Computed values

Crystal & Space group & Theory & Magnetic moment [μB per atom] \\
\hline
HgPt$_3$S$_4$ & P2$_1$/c & r2SCAN+rVV10 & 0.0 \\
KCdSb & P4/nmm & r2SCAN+rVV10 & 0.0 \\
NbCO$_4$ & Cmm2 & r2SCAN+D4 & 0.0 \\
CdBO$_2$F & Cmc2$_1$ & r2SCAN & 0.0 \\
LiBH$_4$ & Ama2 & r2SCAN & 0.0 \\
Ca$_2$MgP$_2$ & Cmc2$_1$ & r2SCAN+rVV10 & 0.0 \\
KCuTe & P6$_3$/mmc & r2SCAN+rVV10 & 0.0 \\
Ag2Pb3Bi & Fmm2 & r2SCAN & 0.0 \\